Calculated properties

Crystal  Symmetry  Functional  Result
orthorhombic WReTeSe3  Pmn21, No. 31  r2SCAN+rVV10  formation energy per atom -0.25 eV/atom
Ga3AlN2As2  Fmm2  TM  calculated energy gap 0.00 eV